DFT results

AuGa2Cl8 in C2/m by DFT-HSE06 => magnitude of the largest Au magnetic moment within atomic spheres 0.47 μ_B, magnitude of the largest Cl magnetic moment within atomic spheres 0.10 μ_B